DFT results

1. ClO3Rb in R3m: r²SCAN ρ_calc 3.24 g/cc, energy above the convex hull of competing phases 97 meV/atom, atomization energy per atom 2.92 eV/atom; vs expt.: density 3.19 g/cm³ (hexagonal)
2. CdTe2Zn in I-42d: r2SCAN's bands with HSE06's correction to the gap (with spin-orbit coupling) calculated band gap with SOC 1.63 eV